We ran RPA, on RPBE's structures on Y<sub>3</sub>Ga<sub>3</sub>Si (001) (No. 44) (sites: 2) and found that its CO adsorption energy (RPA) is -1.03 eV.